Crystal; Space group; System; Method; Remark; Formation energy relative to that of interstitial N next to a vacancy of Al, vacancy on the 4i Al site whose nearest neighbor is Cu at 2.50 Å [eV]
CuAl; C2/m; N at a vacancy of Cu near Cu on Al's site, replacing one 4i Al atom whose nearest neighbor is Cu at 2.50 Å, cell with β = 125°; DFT (PBEsol); not checked against measurements; -1.07